When Fm-3m Au(111) on Ia-3 Y2O3(110) is calculated with r²SCAN+rVV10 (remark: this method failed a lab check: work of separation), the ideal work of separation (W_sep) is 0.905 J/m².
We ran r²SCAN+rVV10 on a P-3m1 La2O3(0001)/P-3m1 Ho2O2Se(0001) junction and found that its ideal work of separation (W_sep) is 2.17 J/m², its minimum atom–atom distance between film and substrate is 2.28 angstrom and its interfacial dipole is -0.663 eV.
When a F-43m CdTe(100)/I4_1/amd Mg2NF(001) junction is calculated with r²SCAN+rVV10, the ideal work of separation (W_sep) is 0.613 J/m², the minimum atom–atom distance between film and substrate is 2.28 angstrom and the interfacial dipole is 1.18 eV.
We ran r²SCAN+rVV10 on a Fm-3m LiBr(110)/P6/mmm Li3N(10-10) junction and found that its ideal work of separation (W_sep) is 0.629 J/m², its minimum atom–atom distance between film and substrate is 1.91 angstrom and its interfacial dipole is 0.217 eV.
We ran r²SCAN+rVV10 on F-43m GaP(110) on I-42d CuGaS2(110) and found that its ideal work of separation (W_sep) is 1.69 J/m², its minimum atom–atom distance between film and substrate is 2.22 angstrom and its interfacial dipole is -0.108 eV.
When a P3_121 GeO2(10-10)/I-42d CuBS2(103) junction is calculated with r²SCAN+rVV10, the ideal work of separation (W_sep) is 1.09 J/m², the minimum atom–atom distance between film and substrate is 1.33 angstrom and the interfacial dipole is 1.23 eV.
When I4/mmm La2O2Te(101) on Pnma SnSe(100) is calculated with r²SCAN+rVV10, the ideal work of separation (W_sep) is 0.621 J/m², the minimum atom–atom distance between film and substrate is 2.98 angstrom and the interfacial dipole is -1.43 eV.
We ran r²SCAN+rVV10 on a Fm-3m CaF2(111)/Fm-3m MgSe(100) junction and found that its ideal work of separation (W_sep) is 0.384 J/m², its minimum atom–atom distance between film and substrate is 1.97 angstrom and its interfacial dipole is -1.18 eV.
When a Pa-3 PdAs2(100)/Imma Zn2SnO4(001) [spinel (100)] junction is calculated with r²SCAN+rVV10 (remark: this method failed a lab check: work of separation), the ideal work of separation (W_sep) is 1.09 J/m².
When a P4/mmm BaNb7O9(001)/Fm-3m SrS(100) junction is calculated with r²SCAN+rVV10 (remark: this method failed a lab check: work of separation), the ideal work of separation (W_sep) is 1.85 J/m².
We ran r²SCAN+rVV10 on a R-3m NaHF2(01-12)/Ia-3 Sc2O3(110) junction and found that its ideal work of separation (W_sep) is 1.12 J/m², its minimum atom–atom distance between film and substrate is 2.10 angstrom and its interfacial dipole is -0.562 eV.
We ran r²SCAN+rVV10 on a Pbca HfO2(010)/P6_3mc AlN(11-20) junction and found that its ideal work of separation (W_sep) is 4.76 J/m², its minimum atom–atom distance between film and substrate is 1.77 angstrom and its interfacial dipole is 0.726 eV.